Simulation summary

r2SCAN gives the Sc-Hf-Ti compound ScHfTi (space group Cmcm) a D(E$_{F}$) with spin-orbit interaction of 0.87 per eV per atom and a cohesive energy E$_{c}$ including the spin-orbit interaction of 4.85 eV/atom.